First-principles data

free-standing (010) slab of monoclinic (P21/c) ZrO<sub>2</sub> with 2 cation layers, nothing adsorbed on either face by r²SCAN+rVV10 (remark: not checked against measurements; it may have no barrier to the lower form; only metastable; the k-mesh can miss a band edge) → ionisation energy (face with the higher vacuum level) 7.38 eV, ionisation energy (face with the lower vacuum level) 7.35 eV, electron affinity (face with the higher vacuum level) 3.75 eV, electron affinity (face with the lower vacuum level) 3.71 eV, calculated band gap (counting any surface states) 3.63 eV
isolated slab with 5 metal-atom layers built from bulk non-polar Pbcn HfO<sub>2</sub> in the (111) orientation, Miller indices referred to a 4.9 × 5.7 × 5.2 Å cell, under +3% biaxial strain, clean surfaces by one-shot HSE06 on r²SCAN+rVV10 orbitals and geometries (remark: this method missed its lab check; the k-mesh can miss a band edge) → ionisation energy (from the bulk band edge, mean of both faces) 8.34 eV
isolated slab with 3 metal-atom layers built from bulk non-polar Pbcn Hf<sub>0.5</sub>Zr<sub>0.5</sub>O<sub>2</sub> in the (111) orientation, hkl relative to a 4.9 Å × 5.7 Å × 5.2 Å cell, alternating Hf and Zr cation planes, unpassivated by HSE06 on r²SCAN+rVV10 geometries (remark: not checked against measurements; it may have no barrier to the lower form; only metastable; the k-mesh can miss a band edge) → ionisation energy (face with the higher vacuum level) 7.76 eV, ionisation energy (face with the lower vacuum level) 7.66 eV, electron affinity (face with the higher vacuum level) 2.38 eV, electron affinity (face with the lower vacuum level) 2.27 eV, calculated band gap (counting any surface states) 5.38 eV